Q: What does optB88-vdW give for C$_7$H$_{13}$Cl$_2$N in No. 19 (at a pressure of 1 GPa)?
A: The calculated minimum direct band gap is 4.963 eV.